## Ag_5/(2×1)-O/W(110) (θ_O = 0.5 ML, O at 3-fold hollow sites), most stable 3D or vertical isomer
r2SCAN+rVV10 results
minimum Ag–Ag distance within the cluster: 2.67 Å
shortest adsorbate–W(surface) distance: 2.81 Å
net Bader charge of the cluster: -0.16 e
net spin magnetization of the cluster by Hirshfeld partitioning: 0.0 μB
adhesion energy relative to the free cluster frozen in its supported geometry (positive = bound): 5.68 eV

## Ag_n (n = 4) on bare rutile-phase TiO2(110), most stable 3D or vertical isomer
r2SCAN+rVV10 results
remark: depends on the slab's thickness
minimum Ag–Ag distance within the cluster: 2.61 Å
shortest adsorbate–O(surface) distance: 2.21 Å
net Bader charge of the cluster: 0.87 e
net spin magnetization of the cluster by Hirshfeld partitioning: 0.8 μB
adhesion energy relative to the free cluster frozen in its supported geometry (positive = bound): 2.98 eV